Calculations on hexagonal Sc2Te [P63mc] with HSE06 hybrid DFT (remark: without LO-TO splitting) yield an ω_max(Γ) of 250 cm-1. With MEAM (force field), we obtain for tetragonal PtNi4 [I4/m] (uniaxially strained by -4.5% along [110]) (remark: without LO-TO splitting) an ω_max(Γ) of 278 cm-1. With HSE06+D3(BJ), we obtain for monoclinic LiTeO3F [C2/m] (remark: without LO-TO splitting) an ω_max(Γ) of 921 cm-1. With GFN1-xTB (tight binding), we obtain for monoclinic WMo2S2Se4 [Cm] (uniaxially strained by +2.4% along [010]) (remark: without LO-TO splitting) an ω_max(Γ) of 376 cm-1. With DFT (PBEsol), we obtain for PdAuCu [I4mm] (remark: without LO-TO splitting) an ω_max(Γ) of 217 cm-1. With DFT (PBEsol), we obtain for V2MoO8 [Cmm2] (-1% biaxial strain in the (001) plane) (remark: without LO-TO splitting) an ω_max(Γ) of 989 cm-1. Calculations on rhombohedral ordered Rb0.5Na0.5Br [R-3m] with BEEF-vdW (remark: without LO-TO splitting) yield an ω_max(Γ) of 137 cm-1. With PET-OMAD-S (machine-learned potential), we obtain for orthorhombic Mo2RhNi [Pmmm] (remark: without LO-TO splitting) an ω_max(Γ) of 237 cm-1. Calculations on hexagonal titanium(II) selenide (TiSe) [P63/mmc] with PBEsol+D3(BJ) (remark: without LO-TO splitting) yield an ω_max(Γ) of 293 cm-1. With PET-OMAD-S (machine-learned potential), we obtain for IrAgCuGa [F-43m] (remark: without LO-TO splitting) an ω_max(Γ) of 199 cm-1. With DFT (PBEsol), we obtain for HfNiCuIn [F-43m] (-3% biaxial strain in the (001) plane) (remark: without LO-TO splitting) an ω_max(Γ) of 196 cm-1. With DFT (PBEsol), we obtain for tetragonal Hf4NiAl [I422] (remark: without LO-TO splitting) an ω_max(Γ) of 353 cm-1.